{"compound": "Co4 Fe1 Mn5", "space_group": "P4/mmm", "method": "MEAM (force field)", "lowest zone-center optical phonon frequency (negative if imaginary) [cm^-1]": 78.85}
{"compound": "C2H3P", "space_group": "Cmc21", "method": "r²SCAN+D3(BJ)", "lowest zone-center optical phonon frequency (negative if imaginary) [cm^-1]": 65.03}
{"compound": "In2 Ru1 Zr6", "space_group": "P-62m", "method": "PBEsol", "lowest zone-center optical phonon frequency (negative if imaginary) [cm^-1]": 72.59}
{"compound": "Ag2 Au5 Ni1", "space_group": "I4/mmm", "method": "PBEsol", "lowest zone-center optical phonon frequency (negative if imaginary) [cm^-1]": 60.18}
{"compound": "Mo2IrAg2Pt3", "space_group": "Pmm2", "method": "PBEsol", "lowest zone-center optical phonon frequency (negative if imaginary) [cm^-1]": 56.55}
{"compound": "Co1 Zr4", "space_group": "Ibam", "method": "EAM (force field)", "lowest zone-center optical phonon frequency (negative if imaginary) [cm^-1]": 42.51}
{"compound": "Ga1 Rh1 Sc1", "space_group": "Pnma", "method": "PBEsol", "lowest zone-center optical phonon frequency (negative if imaginary) [cm^-1]": 70.88}
{"compound": "Li1 Rh1 Si2", "space_group": "P4/nmm", "method": "PBEsol", "lowest zone-center optical phonon frequency (negative if imaginary) [cm^-1]": 100.0}
{"compound": "S4 Ti1 W1", "space_group": "P-6m2", "method": "r²SCAN+D3(BJ)", "lowest zone-center optical phonon frequency (negative if imaginary) [cm^-1]": 30.20}
{"compound": "Ni1 Pt6 Rh4 Ru1", "space_group": "P-1", "method": "PET-OMat-S (machine-learned potential)", "lowest zone-center optical phonon frequency (negative if imaginary) [cm^-1]": 79.54}
{"compound": "C3H6N2S", "space_group": "P21/c", "system": "at 2 GPa", "method": "PET-OMAD-S+D3(BJ) (machine-learned potential)", "lowest zone-center optical phonon frequency (negative if imaginary) [cm^-1]": 36.43}
{"compound": "Ga4AlSb5", "space_group": "Cm", "method": "PET-MAD-S 1.6 (machine-learned potential)", "lowest zone-center optical phonon frequency (negative if imaginary) [cm^-1]": 32.45}
{"compound": "Co1 Ir1 Nb1", "space_group": "P63/mmc", "method": "HSE06", "lowest zone-center optical phonon frequency (negative if imaginary) [cm^-1]": 123.2}
{"compound": "Al2 Rh2 Y1", "space_group": "I4/mmm", "method": "PBEsol", "lowest zone-center optical phonon frequency (negative if imaginary) [cm^-1]": 114.4}
{"compound": "B2 In3 P5", "space_group": "P4/mmm", "method": "PET-OMat-S (machine-learned potential)", "lowest zone-center optical phonon frequency (negative if imaginary) [cm^-1]": -93.67}
{"compound": "Al5 As1 Ga3 P7", "space_group": "R3m", "method": "MACE-MPA-0 (machine-learned potential)", "lowest zone-center optical phonon frequency (negative if imaginary) [cm^-1]": 41.32}
{"compound": "Ir7Pd2", "space_group": "P-62m", "method": "r2SCAN", "lowest zone-center optical phonon frequency (negative if imaginary) [cm^-1]": 76.70}
{"compound": "Co2 Ni4 Pt1", "space_group": "Imm2", "method": "SevenNet-l3i5 (machine-learned potential)", "lowest zone-center optical phonon frequency (negative if imaginary) [cm^-1]": 73.31}
{"compound": "In3 S4", "space_group": "C2/m", "method": "PET-OMat-S (machine-learned potential)", "lowest zone-center optical phonon frequency (negative if imaginary) [cm^-1]": 70.54}
{"compound": "Co1 Fe1 Ga2 Hf2 Ir2", "space_group": "P-4m2", "method": "MACE-MPA-0 (machine-learned potential)", "lowest zone-center optical phonon frequency (negative if imaginary) [cm^-1]": 84.88}
{"compound": "Cu1 Fe1 Pt6", "space_group": "P4/mmm", "method": "LDA", "lowest zone-center optical phonon frequency (negative if imaginary) [cm^-1]": 83.72}
{"compound": "Cr5 V3", "space_group": "P4/mmm", "method": "SevenNet-0 (machine-learned potential)", "lowest zone-center optical phonon frequency (negative if imaginary) [cm^-1]": -39.73}
{"compound": "La1 Na1 O6 Zr2", "space_group": "C2/c", "method": "MACE-MPA-0 (machine-learned potential)", "lowest zone-center optical phonon frequency (negative if imaginary) [cm^-1]": 49.57}
{"compound": "Cu1 Ga2 Mn1 Ru4", "space_group": "P4/mmm", "method": "PET-OMat-S (machine-learned potential)", "lowest zone-center optical phonon frequency (negative if imaginary) [cm^-1]": 49.83}